Calculated properties

vdW-DF3-opt1 predicts that YScIrZn [F-43m] (remark: doubtful: it includes the strain energy of another functional's geometry) has a ΔH_f of -0.68 eV atom⁻¹.
DFT-PBEsol gives Tl₂PdCl₆ [#225] a ΔH_f of -0.77 eV atom⁻¹.
DFT-PBEsol gives NdCsS₂ [#166] a ΔH_f of -1.81 eV atom⁻¹.
DFT-HSE06 gives InCuY [#189] (remark: doubtful: it includes the strain energy of another functional's geometry) a ΔH_f of -0.52 eV atom⁻¹.
DFT-HSE06 predicts that PdScSi [#187] (remark: doubtful: it includes the strain energy of another functional's geometry) has a ΔH_f of -1.09 eV atom⁻¹.
SCAN+rVV10 predicts that Ta3V3Pt2 [R32] (remark: doubtful: it includes the strain energy of another functional's geometry) has a ΔH_f of -0.60 eV atom⁻¹.
DFT-HSE06 gives Cr2CuN [Pmmn] (remark: doubtful: it includes the strain energy of another functional's geometry) a ΔH_f of 0.51 eV atom⁻¹.
LAK predicts that Al₄In₄Se₃S₅ [#6] (remark: doubtful: it includes the strain energy of another functional's geometry) has a ΔH_f of -0.87 eV atom⁻¹.